Calculated properties

Crystal & Symmetry & Case & Theory & Remark & net spin within the atom's Voronoi cell [electrons] \\
\hline
4H-SiC & - & native Si interstitial ($\mathrm{Si_{i}}$), 4H polytype, charge +3, spin 1/2, about C3v symmetry, nucleus: C with 4 Si at 1.81 to 1.90 Å, 3.64 Å from the atom with the most spin, mean of 3 alike & r²SCAN on HSE06 geometries & this charge is never the stable one & 0.004 \\
Si & - & defect pair of a Ga substitutional and interstitial Fe ($\mathrm{Ga_{Si}}$–$\mathrm{Fe_{i}}$), charge 0, spin 3/2, about C3v symmetry, nucleus: Si with 4 Si at 2.34 to 2.39 Å and 1 Fe at 2.45 Å, 2.45 Å from the atom with the most spin, mean of 3 alike & DD-PBE0 on HSE06 geometries & - & 0.044 \\
quartz (SiO$_{2}$) & #154 & defect pair of a native O interstitial and a native O interstitial ($\mathrm{O_{i}}$–$\mathrm{O_{i}}$), charge -1, spin 1/2, about C1 symmetry, nucleus: Si with 4 O at 1.61 to 1.62 Å, 2.92 Å from the atom with the most spin & r²SCAN on HSE06 geometries & - & 0.000 \\
monoclinic HfO$_{2}$ & - & defect pair of interstitial H and interstitial N ($\mathrm{H_{i}}$–$\mathrm{N_{i}}$), charge -1, spin 1/2, about C1 symmetry, nucleus: Hf with 7 O at 2.05 to 2.36 Å and 1 N at 2.32 Å, 2.32 Å from the atom with the most spin & r²SCAN on HSE06 geometries & this charge is never the stable one & 0.028 \\